Relaxed structures from a DFT study of these cases:
- C on N's site with added H near the interface of Al2O3 on GaN(0001)
- C on N's site near the interface of Al2O3 on GaN(0001)

They can include metastable forms and reference structures, such as a clean host or a free molecule. Learned potentials proposed many of the starting structures, and made any amorphous part.

A periodic cell (Al52CGa75H5N74O79, charge +1, net moment 1 μB), relaxed in HSE06:
286
Lattice="11.4785 0 0 -0.4415 11.47 0 -0.3313 -0.3754 23.6772" pbc="T T T"
N 7.856 5.498 0.043
N 0.79 10.088 0.039
N 8.738 2.455 0.112
N 2.523 4.006 0.079
N 10.949 4.785 0.128
N 6.535 0.173 0.229
N 0.332 1.687 0.195
N 4.747 6.268 0.158
N 6.961 8.556 0.151
N 3.902 9.369 0.181
N 1.68 7.063 0.259
N 10.04 7.831 0.293
N 9.154 10.888 0.281
Ga 5.155 1.482 0.662
Ga 2.155 2.192 0.689
Ga 7.352 3.737 0.66
Ga 4.315 4.473 0.73
Ga 2.541 10.628 0.733
Ga 8.296 0.727 0.84
Ga 10.47 3.006 0.762
Ga 1.22 5.242 0.789
Ga 9.569 6.005 0.793
Ga 6.551 6.753 0.759
Ga 3.484 7.578 0.798
Ga 0.336 8.36 0.824
Ga 5.667 9.829 0.815
Ga 10.962 11.336 0.794
Ga 8.681 9.085 0.878
N 5.179 1.44 2.66
N 2.108 2.202 2.668
N 10.497 2.972 2.723
N 7.395 3.727 2.666
N 4.318 4.496 2.699
N 6.527 6.792 2.724
N 3.445 7.572 2.74
N 2.535 10.625 2.706
N 10.951 11.375 2.742
N 8.284 0.685 2.769
N 1.227 5.265 2.753
N 9.606 6.013 2.754
N 0.349 8.332 2.766
N 8.723 9.09 2.806
N 5.649 9.856 2.755
Ga 3.428 0.937 3.335
Ga 5.643 3.21 3.31
Ga 2.565 3.973 3.314
Ga 10.939 4.75 3.347
Ga 7.825 5.497 3.342
Ga 4.763 6.279 3.34
Ga 1.683 7.06 3.35
Ga 6.504 0.184 3.356
Ga 0.351 1.697 3.35
Ga 8.715 2.475 3.353
Ga 10.054 7.802 3.381
Ga 6.955 8.571 3.396
Ga 3.871 9.368 3.352
Ga 0.793 10.113 3.397
Ga 9.176 10.883 3.391
N 6.505 0.176 5.309
N 3.41 0.943 5.304
N 0.344 1.691 5.319
N 8.695 2.427 5.312
N 5.66 3.2 5.279
N 2.613 3.96 5.274
N 10.703 4.674 5.309
N 7.781 5.512 5.299
N 4.741 6.296 5.307
N 1.709 7.099 5.299
N 10.06 7.795 5.34
N 6.965 8.589 5.345
N 3.877 9.391 5.31
N 0.781 10.093 5.348
N 9.184 10.877 5.345
Ga 5.179 1.436 5.945
Ga 7.405 3.721 5.949
Ga 4.397 4.481 5.914
Ga 8.265 0.653 5.962
Ga 2.096 2.206 5.974
Ga 10.432 2.855 5.989
H -0.09 4.892 6.025
Ga 9.486 6.062 5.973
Ga 6.506 6.808 5.95
Ga 3.481 7.635 5.95
Ga 0.34 8.31 5.993
Ga 8.745 9.094 5.974
Ga 5.642 9.878 5.957
Ga 2.537 10.638 5.972
Ga 10.95 11.372 5.992
Ga 1.696 5.389 6.056
N -0.071 -0.103 7.949
N 8.284 0.654 7.914
N 5.167 1.452 7.895
N 2.084 2.225 7.938
N 10.484 2.916 7.937
N 7.411 3.734 7.899
N 4.329 4.518 7.864
C 1.175 5.276 7.914
N 9.573 6.017 7.913
N 6.537 6.818 7.894
N 3.448 7.601 7.901
N 0.356 8.288 7.946
N 8.773 9.083 7.924
N 5.637 9.884 7.904
N 2.529 10.636 7.924
Ga 5.647 3.224 8.515
Ga 4.776 6.314 8.503
Ga 6.982 8.619 8.521
Ga 6.508 0.199 8.563
Ga 3.424 0.93 8.595
Ga 0.335 1.666 8.644
Ga 8.714 2.431 8.555
Ga 2.645 3.947 8.61
Ga 10.862 4.72 8.583
Ga 7.82 5.522 8.573
Ga 1.727 7.092 8.643
Ga 10.064 7.773 8.597
Ga 3.877 9.386 8.554
Ga 0.793 10.082 8.626
Ga 9.192 10.872 8.583
N 5.627 3.26 10.432
N 4.781 6.326 10.42
N 6.989 8.671 10.449
N 6.481 0.252 10.505
N 3.391 0.933 10.541
N 8.732 2.451 10.484
N 2.607 3.98 10.533
N 7.806 5.532 10.527
N 10.071 7.748 10.544
N 3.854 9.384 10.487
N 9.217 10.885 10.527
N 0.341 1.638 10.631
N 10.859 4.737 10.558
N 1.708 7.042 10.597
N 0.802 10.017 10.582
Ga 1.206 5.221 11.009
Ga 7.389 3.718 11.065
Ga 4.39 4.567 11.1
Ga 6.515 6.878 11.084
Ga 3.502 7.599 11.113
Ga 8.775 9.108 11.1
Ga 5.635 9.927 11.075
Ga 8.277 0.668 11.18
Ga 5.145 1.525 11.175
Ga 2.115 2.209 11.229
Ga 10.464 2.926 11.161
Ga 2.536 10.616 11.221
Ga 9.527 6.019 11.288
Ga 0.332 8.242 11.279
Ga -0.514 11.269 11.306
H 8.313 0.617 12.717
O 1.083 5.035 12.837
O 6.596 7.401 12.84
O 4.79 1.948 12.935
O 7.31 3.367 12.879
O 4.773 4.785 12.934
O 3.899 7.516 12.901
O 9.085 8.964 12.924
O 5.332 10.002 12.884
O 1.83 2.466 13.056
O 10.385 3.005 13.087
O 9.034 6.137 13.14
O -0.24 10.711 13.096
O 2.557 10.84 13.098
O 0.227 7.854 13.174
Al 8.153 7.68 13.678
Al 5.597 3.303 13.759
Al 0.496 3.599 13.803
Al 5.31 8.392 13.822
Al 8.713 2.905 13.9
Al 4.039 6.081 13.931
Al 0.836 6.379 13.951
Al 4.163 10.894 13.951
Al 10.574 9.21 14.083
Al 1.13 11.141 14.322
Al 2.828 2.403 14.545
O 8.651 1.331 14.754
O -0.291 5.23 14.832
O 2.434 6.198 14.758
Al 9.335 5.74 14.925
O 6.973 8.628 14.859
O 5.527 0.482 15.01
O 4.117 3.586 15.006
O 4.26 9.427 14.983
O 5.092 6.872 15.069
O 9.638 7.628 15.107
O 3.038 0.745 15.222
O 0.416 0.785 15.186
O 6.657 2.979 15.228
O 8.968 4.025 15.188
O 0.705 9.624 15.238
O 9.445 10.253 15.219
Al 10.142 0.509 15.377
O 1.346 3.148 15.365
Al 7.021 1.173 15.593
O 7.528 5.949 15.669
Al 7.968 9.645 15.945
Al 6.507 7.33 16.136
Al 7.459 4.227 16.297
Al 4.499 0.843 16.503
Al 2.425 6.495 16.509
Al 0.619 1.982 16.647
Al -0.156 5.074 16.637
O 7.256 11.097 16.555
Al 4.341 3.958 16.735
Al 4.072 9.161 16.671
O 10.324 1.46 16.842
O 2.59 8.219 16.845
O 0.745 6.516 16.875
Al 0.971 9.082 16.891
O 9.732 5.827 16.963
Al 9.613 7.609 17.03
O 7.969 8.281 17.087
O 6.145 1.436 17.204
O 3.809 2.364 17.288
O 5.916 4.519 17.375
O 3.224 5.214 17.418
O 5.327 8.058 17.359
O 10.761 8.9 17.44
O 0 3.569 17.517
O 3.974 10.757 17.465
O 8.502 3.825 17.778
Al 9.548 2.46 18.034
Al 7.142 0.364 18.075
O 1.503 1.404 18.133
O 1.544 9.85 18.474
Al 9.058 5.359 18.703
O 8.49 1.182 18.757
Al 3.284 2.321 18.973
O 9.692 7.214 19.004
Al 5.064 7.683 19.073
Al 10.272 9.314 19.118
Al 1.527 -0.023 19.207
Al 5.884 4.64 19.201
O 5.903 10.795 19.251
O -0.636 11.028 19.312
Al 0.303 3.47 19.388
O 2.128 3.68 19.366
Al 2.921 5.324 19.376
O 4.641 6.016 19.429
O 3.738 8.817 19.432
O 8.682 10.122 19.375
Al 4.086 10.656 19.36
O 10.551 2.203 19.505
O 10.699 4.959 19.465
O 1.662 6.646 19.456
O 3.384 0.603 19.604
Al 9.856 0.505 19.683
O 4.797 3.277 19.674
O 7.529 5.204 19.709
Al 1.932 8.449 19.652
Al -0.205 6.668 19.821
O 6.489 8.102 19.946
Al 7.109 9.691 19.872
O 0.103 8.504 20.085
O 1.574 -0.283 21.139
O 0.529 3.622 21.318
O 3.037 5.141 21.305
O 3.972 10.627 21.324
O 9.315 0.632 21.416
O 6.728 2.098 21.351
Al 5.233 2.944 21.547
O 5.801 4.773 21.533
O 2.03 8.65 21.472
O 3.4 2.285 21.555
O 8.956 3.859 21.591
Al 7.596 5.13 21.645
O 10.777 6.32 21.564
O 7.237 9.759 21.641
Al 3.158 0.457 21.668
O 8.014 6.919 21.731
O 4.825 7.647 21.746
O 10.025 9.261 21.751
Al 0.47 9.592 21.763
Al 8.341 2.136 21.899
Al 2.231 3.644 21.855
Al 10.601 4.521 21.911
Al 6.627 8.07 21.887
Al 4.475 5.899 21.969
Al 3.657 9.008 21.998
Al 9.621 7.526 22.141
Al 8.762 10.476 22.136
H 6.238 -0.233 22.887
H -0.024 1.29 22.853
H 1.341 6.712 22.917
N 3.088 0.512 23.65
N 5.257 2.863 23.651

A periodic cell (Al52CGa75H5N74O79), relaxed in HSE06:
286
Lattice="11.4785 0 0 -0.4415 11.47 0 -0.3313 -0.3754 23.6772" pbc="T T T"
N 7.863 5.496 0.039
N 0.796 10.086 0.036
N 8.742 2.454 0.111
N 2.529 4.002 0.072
N 10.956 4.783 0.12
N 6.542 0.17 0.235
N 0.337 1.683 0.186
N 4.753 6.266 0.162
N 6.965 8.554 0.152
N 3.908 9.364 0.183
N 1.686 7.062 0.251
N 10.047 7.831 0.287
N 9.158 10.886 0.281
Ga 5.162 1.481 0.67
Ga 2.16 2.188 0.689
Ga 7.358 3.736 0.671
Ga 4.318 4.469 0.737
Ga 2.548 10.624 0.739
Ga 10.478 3.004 0.763
Ga 1.227 5.241 0.792
Ga 9.578 6.003 0.797
Ga 6.559 6.749 0.769
Ga 3.486 7.573 0.811
Ga 0.343 8.356 0.83
Ga 5.671 9.826 0.827
Ga 10.968 11.334 0.798
Ga 8.303 0.728 0.851
Ga 8.688 9.081 0.884
N 5.189 1.441 2.661
N 2.115 2.19 2.657
N 10.504 2.965 2.712
N 7.402 3.727 2.672
N 4.32 4.49 2.697
N 1.234 5.258 2.735
N 9.614 6.015 2.746
N 6.535 6.786 2.73
N 3.446 7.563 2.746
N 2.544 10.617 2.704
N 10.957 11.37 2.74
N 8.292 0.688 2.778
N 0.355 8.329 2.763
N 8.729 9.087 2.808
N 5.653 9.853 2.763
Ga 3.436 0.931 3.337
Ga 5.647 3.214 3.327
Ga 2.565 3.962 3.322
Ga 6.511 0.183 3.366
Ga 0.356 1.694 3.354
Ga 8.73 2.481 3.369
Ga 10.94 4.743 3.369
Ga 7.845 5.497 3.359
Ga 4.767 6.272 3.352
Ga 1.681 7.047 3.377
Ga 10.064 7.798 3.394
Ga 6.961 8.566 3.405
Ga 3.873 9.355 3.371
Ga 0.799 10.109 3.401
Ga 9.183 10.88 3.4
N 6.519 0.179 5.315
N 3.428 0.927 5.297
N 0.348 1.688 5.314
N 8.742 2.465 5.326
N 5.651 3.22 5.288
N 2.578 3.946 5.27
N 10.947 4.735 5.316
N 7.853 5.512 5.313
N 4.762 6.288 5.308
N 1.677 7.036 5.319
N 10.072 7.797 5.348
N 6.972 8.584 5.349
N 3.871 9.353 5.322
N 0.788 10.1 5.346
N 9.187 10.874 5.348
Ga 5.188 1.445 5.945
Ga 4.328 4.496 5.916
Ga 1.273 5.211 5.883
Ga 11.393 -0.089 5.992
Ga 8.289 0.676 5.962
Ga 2.107 2.187 5.963
Ga 10.509 2.959 5.981
Ga 7.41 3.733 5.953
Ga 9.617 6.008 5.97
Ga 6.534 6.792 5.95
Ga 3.434 7.565 5.955
Ga 0.359 8.313 5.991
Ga 8.753 9.083 5.979
Ga 5.639 9.868 5.958
Ga 2.549 10.624 5.975
H 0.429 6.03 7.493
N -0.08 -0.091 7.948
N 8.281 0.659 7.915
N 5.167 1.457 7.893
N 2.084 2.212 7.926
N 10.48 2.921 7.943
N 7.4 3.739 7.904
N 4.301 4.522 7.862
C 1.139 5.33 7.949
N 9.591 6.009 7.929
N 6.534 6.818 7.895
N 3.452 7.61 7.906
N 8.769 9.084 7.93
N 5.639 9.891 7.905
N 2.531 10.641 7.925
N 0.357 8.326 7.954
Ga 8.709 2.437 8.544
Ga 5.618 3.242 8.503
Ga 2.547 4.002 8.512
Ga 4.765 6.31 8.49
Ga 6.978 8.62 8.517
Ga 3.876 9.391 8.544
Ga 6.503 0.208 8.556
Ga 3.413 0.946 8.579
Ga 0.335 1.672 8.627
Ga 7.826 5.531 8.56
Ga 10.071 7.782 8.596
Ga 0.785 10.097 8.614
Ga 9.19 10.877 8.578
Ga 10.835 4.685 8.652
Ga 1.737 7.122 8.652
N 5.613 3.267 10.43
N 4.771 6.333 10.415
N 6.983 8.676 10.45
N 6.473 0.261 10.505
N 3.385 0.943 10.535
N 8.722 2.458 10.482
N 2.575 3.999 10.48
N 7.799 5.54 10.525
N 3.85 9.394 10.486
N 9.21 10.891 10.527
N 0.33 1.644 10.626
N 10.84 4.737 10.609
N 1.703 7.06 10.619
N 10.067 7.755 10.552
N 0.796 10.031 10.581
Ga 1.2 5.235 11.002
Ga 7.376 3.725 11.052
Ga 4.356 4.57 11.066
Ga 6.503 6.88 11.074
Ga 3.498 7.61 11.11
Ga 8.768 9.114 11.095
Ga 5.628 9.934 11.067
Ga 8.268 0.675 11.173
Ga 5.131 1.535 11.168
Ga 2.107 2.235 11.19
Ga 10.453 2.919 11.171
Ga 2.531 10.63 11.209
Ga 9.513 6.027 11.292
Ga 0.329 8.257 11.277
Ga -0.517 11.278 11.298
H 8.309 0.63 12.712
O 1.091 5.037 12.838
O 6.588 7.401 12.836
O 4.776 1.954 12.943
O 7.304 3.377 12.876
O 4.749 4.784 12.917
O 3.896 7.524 12.903
O 9.076 8.971 12.926
O 5.333 10.004 12.884
O 1.834 2.471 13.032
O 10.385 2.995 13.101
O 9.022 6.144 13.149
O -0.247 10.712 13.095
O 2.556 10.842 13.096
O 0.216 7.861 13.182
Al 5.593 3.316 13.746
Al 8.143 7.684 13.67
Al 0.507 3.594 13.789
Al 5.304 8.392 13.814
Al 8.707 2.91 13.897
Al 4.032 6.082 13.921
Al 0.833 6.381 13.944
Al 4.162 10.893 13.945
Al 10.569 9.212 14.076
Al 1.128 11.142 14.311
Al 2.846 2.403 14.51
O 8.647 1.335 14.754
O -0.295 5.241 14.833
O 2.429 6.206 14.758
Al 9.331 5.747 14.926
O 6.969 8.627 14.858
O 5.525 0.479 15.008
O 4.12 3.593 15.004
O 4.258 9.427 14.982
O 5.087 6.867 15.066
O 9.634 7.633 15.113
O 0.417 0.788 15.175
O 3.04 0.754 15.219
O 6.653 2.982 15.223
O 8.963 4.03 15.186
O 0.707 9.633 15.24
O 9.444 10.257 15.219
O 1.359 3.146 15.349
Al 10.144 0.514 15.366
Al 7.017 1.175 15.587
O 7.524 5.949 15.678
Al 7.968 9.644 15.941
Al 6.501 7.331 16.131
Al 7.456 4.226 16.295
Al 4.495 0.846 16.498
Al 2.423 6.496 16.507
O 7.251 11.095 16.549
Al 0.63 1.983 16.631
Al -0.159 5.077 16.633
Al 4.34 3.959 16.732
Al 4.07 9.162 16.668
O 10.329 1.462 16.831
O 2.587 8.221 16.845
O 0.747 6.512 16.89
Al 0.971 9.091 16.89
O 9.73 5.83 16.964
Al 9.611 7.614 17.029
O 7.966 8.286 17.089
O 6.146 1.437 17.201
O 3.814 2.367 17.293
O 5.917 4.515 17.377
O 3.227 5.218 17.415
O 5.325 8.059 17.356
O 10.762 8.902 17.442
O 0.006 3.568 17.506
O 3.975 10.758 17.462
O 8.505 3.823 17.775
Al 9.554 2.459 18.024
Al 7.144 0.363 18.069
O 1.499 1.4 18.123
O 1.547 9.854 18.474
O 8.494 1.18 18.747
Al 9.061 5.359 18.7
Al 3.302 2.325 18.981
O 9.693 7.218 19.004
Al 5.067 7.684 19.07
Al 10.272 9.312 19.122
Al 1.529 -0.019 19.204
Al 5.89 4.64 19.204
O 5.905 10.796 19.248
O -0.634 11.027 19.314
Al 0.309 3.47 19.378
O 2.136 3.68 19.358
O 10.707 4.961 19.449
Al 2.926 5.324 19.375
O 4.646 6.016 19.422
O 3.74 8.817 19.424
O 8.682 10.123 19.369
Al 4.087 10.655 19.358
O 10.555 2.203 19.497
O 1.669 6.646 19.458
O 3.388 0.604 19.599
Al 9.857 0.505 19.68
O 4.807 3.276 19.678
O 7.534 5.205 19.707
Al 1.936 8.45 19.651
Al -0.201 6.667 19.815
O 6.491 8.103 19.944
Al 7.11 9.692 19.871
O 0.109 8.502 20.082
O 1.579 -0.282 21.136
O 6.734 2.098 21.344
O 0.535 3.625 21.307
O 3.046 5.138 21.301
O 3.975 10.623 21.319
O 9.316 0.631 21.412
O 3.403 2.283 21.547
O 5.806 4.775 21.53
O 2.036 8.653 21.469
Al 5.24 2.944 21.558
O 8.962 3.857 21.585
O 10.777 6.317 21.555
O 7.24 9.759 21.64
Al 3.162 0.455 21.673
Al 7.602 5.13 21.652
O 8.017 6.921 21.727
O 4.827 7.645 21.742
O 10.027 9.262 21.742
Al 0.475 9.594 21.766
Al 8.344 2.136 21.903
Al 2.235 3.643 21.857
Al 10.607 4.519 21.913
Al 6.63 8.07 21.892
Al 4.479 5.898 21.978
Al 3.661 9.006 22.005
Al 9.626 7.525 22.14
Al 8.765 10.477 22.139
H -0.02 1.283 22.845
H 6.249 -0.238 22.894
H 1.35 6.715 22.91
N 3.096 0.508 23.647
N 5.263 2.862 23.647

A periodic cell (Al52CGa75H5N74O79), relaxed in HSE06:
286
Lattice="11.4785 0 0 -0.4415 11.47 0 -0.3313 -0.3754 23.6772" pbc="T T T"
N 7.857 5.505 0.037
N 0.791 10.1 0.034
N 8.739 2.464 0.111
N 2.524 4.012 0.074
N 10.951 4.794 0.119
N 6.538 0.181 0.234
N 0.334 1.696 0.189
N 4.747 6.274 0.161
N 1.681 7.073 0.248
N 6.96 8.563 0.15
N 3.903 9.376 0.181
N 10.041 7.842 0.283
N 9.154 10.898 0.28
Ga 5.158 1.491 0.672
Ga 2.156 2.201 0.697
Ga 7.353 3.746 0.671
Ga 4.311 4.478 0.742
Ga 2.543 10.636 0.739
Ga 10.474 3.016 0.766
Ga 1.223 5.252 0.792
Ga 9.573 6.014 0.793
Ga 6.553 6.758 0.767
Ga 3.482 7.583 0.807
Ga 0.336 8.369 0.823
Ga 5.666 9.837 0.824
Ga 10.964 11.348 0.798
Ga 8.299 0.739 0.851
Ga 8.682 9.092 0.881
N 5.184 1.451 2.662
N 2.111 2.209 2.666
N 10.501 2.981 2.715
N 7.396 3.738 2.671
N 4.311 4.5 2.702
N 1.227 5.276 2.733
N 9.607 6.029 2.741
N 6.529 6.797 2.728
N 3.443 7.576 2.74
N 2.539 10.632 2.705
N 10.952 11.389 2.74
N 8.288 0.702 2.777
N 0.346 8.349 2.754
N 8.721 9.102 2.804
N 5.648 9.865 2.76
Ga 3.431 0.946 3.341
Ga 5.64 3.224 3.329
Ga 2.554 3.984 3.342
Ga 6.507 0.195 3.365
Ga 0.354 1.712 3.362
Ga 8.727 2.495 3.368
Ga 10.934 4.761 3.369
Ga 7.838 5.508 3.356
Ga 4.761 6.282 3.351
Ga 1.674 7.068 3.358
Ga 10.056 7.813 3.384
Ga 6.955 8.577 3.401
Ga 3.869 9.368 3.366
Ga 0.793 10.126 3.398
Ga 9.179 10.894 3.397
N 6.519 0.187 5.315
N 3.424 0.944 5.302
N 0.35 1.711 5.324
N 8.742 2.478 5.326
N 5.645 3.228 5.29
N 2.548 3.994 5.292
N 10.936 4.764 5.314
N 7.844 5.522 5.309
N 4.756 6.295 5.306
N 1.67 7.09 5.295
N 10.06 7.814 5.336
N 6.966 8.593 5.344
N 3.868 9.366 5.319
N 0.78 10.121 5.343
N 9.187 10.89 5.345
Ga 5.187 1.452 5.947
Ga 4.315 4.502 5.923
Ga 1.238 5.316 5.902
Ga 6.526 6.801 5.946
Ga 3.433 7.576 5.941
Ga 11.391 -0.068 5.994
Ga 8.289 0.688 5.96
Ga 2.113 2.217 5.976
Ga 10.506 2.983 5.981
Ga 7.406 3.743 5.95
Ga 9.608 6.028 5.963
Ga 0.34 8.334 5.977
Ga 8.744 9.099 5.97
Ga 5.634 9.875 5.955
Ga 2.543 10.636 5.971
H 0.907 4.162 7.608
N 8.288 0.664 7.913
N 5.177 1.443 7.895
N 2.116 2.196 7.947
N 7.424 3.736 7.901
N 4.362 4.5 7.869
C 1.194 5.171 7.933
N 9.555 6.04 7.917
N 6.523 6.822 7.891
N 3.409 7.558 7.894
N 0.34 8.304 7.934
N 8.759 9.098 7.921
N 5.623 9.874 7.902
N 2.531 10.617 7.92
N -0.072 -0.089 7.952
N 10.507 2.96 7.954
Ga 8.735 2.442 8.541
Ga 5.659 3.219 8.507
Ga 4.762 6.297 8.488
Ga 6.973 8.618 8.511
Ga 3.855 9.35 8.535
Ga 6.509 0.192 8.551
Ga 3.425 0.915 8.584
Ga 0.354 1.677 8.639
Ga 2.669 3.961 8.607
Ga 7.808 5.533 8.56
Ga 1.659 7.031 8.562
Ga 10.053 7.794 8.581
Ga 0.788 10.077 8.609
Ga 9.194 10.883 8.575
Ga 10.799 4.784 8.656
N 5.636 3.247 10.434
N 4.776 6.311 10.414
N 6.985 8.666 10.444
N 6.484 0.239 10.498
N 3.4 0.913 10.542
N 8.737 2.447 10.48
N 7.801 5.532 10.525
N 1.688 7.01 10.547
N 10.061 7.748 10.537
N 3.846 9.362 10.476
N 9.217 10.883 10.523
N 0.347 1.635 10.637
N 2.623 3.958 10.555
N 10.844 4.74 10.608
N 0.8 10.008 10.576
Ga 1.218 5.196 11
Ga 7.393 3.713 11.056
Ga 4.394 4.551 11.097
Ga 6.503 6.874 11.07
Ga 3.479 7.574 11.079
Ga 8.769 9.108 11.088
Ga 5.623 9.916 11.058
Ga 8.275 0.663 11.169
Ga 5.149 1.513 11.165
Ga 2.129 2.197 11.226
Ga 10.465 2.913 11.164
Ga 0.333 8.224 11.245
Ga 2.536 10.602 11.208
Ga 9.513 6.027 11.296
Ga -0.51 11.263 11.294
H 8.311 0.618 12.709
O 1.096 5.021 12.839
O 6.577 7.402 12.832
O 4.804 1.93 12.937
O 7.316 3.368 12.879
O 4.777 4.777 12.938
O 3.877 7.504 12.882
O 9.075 8.962 12.919
O 5.318 9.998 12.873
O 1.831 2.445 13.062
O 10.389 2.993 13.098
O 9.013 6.143 13.147
O -0.248 10.705 13.093
O 2.55 10.838 13.094
O 0.223 7.845 13.157
Al 8.133 7.684 13.666
Al 5.6 3.296 13.751
Al 0.504 3.585 13.795
Al 5.287 8.389 13.804
Al 8.716 2.905 13.897
Al 4.029 6.076 13.919
Al 0.835 6.372 13.936
Al 4.158 10.9 13.94
Al 10.568 9.202 14.066
Al 1.124 11.135 14.307
Al 2.826 2.397 14.549
O 8.649 1.331 14.753
O -0.297 5.239 14.828
O 2.427 6.197 14.759
Al 9.328 5.747 14.922
O 6.964 8.628 14.853
O 5.527 0.472 15.014
O 4.116 3.574 15.008
O 4.246 9.426 14.973
O 5.08 6.875 15.058
O 9.638 7.631 15.107
O 3.039 0.742 15.228
O 0.415 0.781 15.18
O 6.654 2.977 15.229
O 8.966 4.029 15.187
O 0.703 9.623 15.233
O 9.441 10.25 15.212
Al 10.141 0.504 15.367
O 1.343 3.147 15.369
Al 7.019 1.172 15.59
O 7.518 5.948 15.67
Al 7.964 9.643 15.937
Al 6.497 7.332 16.124
Al 7.457 4.226 16.295
Al 4.497 0.839 16.503
Al 2.417 6.489 16.508
Al 0.615 1.972 16.641
Al -0.167 5.065 16.629
O 7.256 11.095 16.552
Al 4.342 3.954 16.734
Al 4.063 9.159 16.661
O 10.321 1.446 16.838
O 2.579 8.216 16.843
O 0.745 6.491 16.9
Al 0.969 9.096 16.888
O 9.725 5.83 16.96
Al 9.611 7.613 17.025
O 7.965 8.282 17.082
O 6.145 1.433 17.204
O 3.811 2.362 17.295
O 5.916 4.515 17.376
O 3.229 5.215 17.414
O 5.321 8.058 17.351
O 10.762 8.902 17.439
O -0.024 3.557 17.511
O 3.973 10.752 17.462
O 8.503 3.825 17.776
Al 9.561 2.465 18.025
Al 7.147 0.365 18.072
O 1.493 1.399 18.125
O 1.544 9.857 18.472
Al 9.058 5.361 18.698
O 8.493 1.189 18.751
Al 3.299 2.328 18.985
O 9.691 7.22 19
Al 5.063 7.687 19.067
Al 10.268 9.313 19.119
Al 1.525 -0.018 19.207
Al 5.887 4.645 19.203
O 5.903 10.8 19.249
O -0.638 11.027 19.316
Al 0.304 3.472 19.385
O 2.129 3.683 19.352
Al 2.924 5.326 19.374
O 4.643 6.02 19.421
O 3.736 8.82 19.425
O 8.677 10.125 19.363
Al 4.085 10.658 19.357
O 10.555 2.203 19.505
O 10.703 4.963 19.451
O 1.668 6.649 19.46
O 3.386 0.606 19.598
Al 9.854 0.509 19.681
O 4.801 3.283 19.677
O 7.531 5.21 19.706
Al 1.933 8.453 19.65
Al -0.203 6.67 19.812
O 6.486 8.108 19.942
Al 7.107 9.696 19.871
O 0.105 8.505 20.08
O 1.576 -0.275 21.135
O 6.729 2.105 21.347
O 0.532 3.632 21.309
O 3.044 5.14 21.299
O 3.971 10.629 21.32
O 9.311 0.636 21.412
O 3.398 2.29 21.544
O 5.801 4.782 21.529
O 2.031 8.66 21.468
Al 5.236 2.952 21.56
O 8.958 3.864 21.585
O 10.773 6.324 21.553
O 7.238 9.763 21.639
Al 3.159 0.461 21.674
Al 7.598 5.136 21.651
O 8.013 6.927 21.725
O 4.822 7.651 21.743
O 10.024 9.27 21.739
Al 0.471 9.602 21.764
Al 8.341 2.143 21.903
Al 2.231 3.65 21.861
Al 10.602 4.527 21.913
Al 6.625 8.076 21.891
Al 4.475 5.903 21.977
Al 3.657 9.013 22.004
Al 9.621 7.533 22.136
Al 8.761 10.484 22.139
H -0.02 1.299 22.848
H 6.244 -0.225 22.892
H 1.345 6.725 22.907
N 3.091 0.52 23.649
N 5.257 2.872 23.649
